Experiment gives MnBr2 (P-3m1) an ordered moment of 5 μB (CdI2 type, for Mn). r2SCAN+U gives trigonal MnBr₂ [P3̄m1, No. 164] a site magnetic moment (max.) of 4.58 Bohr magnetons, a spontaneous magnetization of 0.00 T and an energy change from FM to the most stable non-FM ordering of -1 meV per magnetic atom.
r²SCAN predicts that hexagonal BaCo₂Ga₉ [P6/mmm, No. 191] has a net magnetic moment μ of 0.00 μB/atom.
r²SCAN gives Ti3In4 [I4/mmm] a site magnetic moment (max.) of 0.76 Bohr magnetons, a spontaneous magnetization of 0.00 T, a Fermi-level spin polarization magnitude of 0.0 % and an energy change from FM to the most stable non-FM ordering of -4 meV per magnetic atom.
r2SCAN+rVV10 predicts that monoclinic BiBr [C2/m, No. 12] has an electron effective mass m* of 0.24 m_0.